Simulation summary

monoclinic Lu₄SiCCl₄ in P2/m
functional: rev-vdW-DF2
mixing energy relative to Lu₂CCl₂ and Lu₂SiCl₂ in the R3̄m structure: 52.26 meV atom⁻¹